Simulation summary

1. polar o-phase (Pca21) ZrO2 (001) film with 4 layers of metal ions and vacuum on both sides, polar axis c, with 2 × (O replaced by 2 F) on each face per 27 Å² cell, faces named by its polarization as cut: HSE06 on r²SCAN+rVV10 geometries (remark: not checked against measurements; the film left that phase as it relaxed, and what it became depends on the search) area-normalized excess energy ΔE/2A (average of both faces, relative to the crystal and free HF and H2O at 0 K) -1.508 J m-2, energy with respect to the bulk monoclinic (P21/c) phase and isolated HF and H2O molecules at 0 K -565.3 meV per cation, vacuum level of the positively polarized surface relative to the negatively polarized surface 0.00 eV
2. a free-standing (101) film of 12 cation layers cut from polar orthorhombic (Pca21) HfO2, polar axis c, bare: one-shot HSE06 on r²SCAN+rVV10 orbitals and geometries (remark: not checked against measurements; includes the effect of the field from its faces' net charge; it may have no barrier to the lower form; only metastable) surface excess energy per unit area relative to the parent crystal, averaged over both sides 2.052 J m-2, relative energy ΔE referenced to monoclinic P21/c bulk 460.4 meV per cation